Calculated properties

Formula & System & Method & Remark & Vertical CTL (-1 → -2) referenced to the VBM of a-ZrO₂ [eV] & E_relax after vertical transition (-1 → -2) [eV] & Vertical CTL (-2 → -1) referenced to the VBM of a-ZrO₂ [eV] & E_relax after vertical transition (-2 → -1) [eV] & Mass-weighted structural difference between the equilibrium geometries in charge states -1 and -2 [amu^½ Å] \\
\hline
O interstitial near the amorphous ZrO₂/amorphous Al₂O₃ interface & depth 0.2 Å in a-Al₂O₃ from interface 2, q = 0: 1 Al, 1 O and 2 Zr neighbours, q = -2: 1 Al and 2 Zr neighbours & HSE06 & one site in one model; a metastable level; not converged with the cell's size; this method missed its lab check; includes rebonding & 3.79 & 2.03 & 0.11 & 1.65 & 9.5 \\